Crystal; System; Theory; Result
the reaction CH3* → CH2* + H* on Mo(110) precovered with 7.1 CH3 per nm²; 1.12 nm² cell; harmonic transition-state theory on RPBE//rev-vdW-DF2; "lg(k_fwd/s⁻¹) at 200 °C 7.7; lg(k_fwd/s⁻¹) at 300 °C 8.6; lg(k_fwd/s⁻¹) at 400 °C 9.3"
step from cyclo[CCHCH(O)CHCHCH]* and O* (initial state) to cyclo[CCCH(O)CHCHCH]* and OH* (final state) on the Ru(10-15) facet; -; harmonic transition-state theory on RPBE//rev-vdW-DF2; "log10(k_f/s⁻¹) at 200 °C, per site at unit coverages -0.6; log10(k_f/s⁻¹) at 300 °C, per site at unit coverages 1.9; log10(k_f/s⁻¹) at 400 °C, per site at unit coverages 3.6; log10 of the reverse rate constant in s⁻¹ at 300 °C, per site at unit coverages 1.0"